First-principles data

GW (G₀W₀@r2SCAN) predicts that Cu2CdSiSe2S2 in Fmm2 has a calculated Eg^dir of 1.92 eV, a calculated E_gap with SO coupling of 1.91 eV and a calculated Eg^dir (with SOC) of 1.91 eV.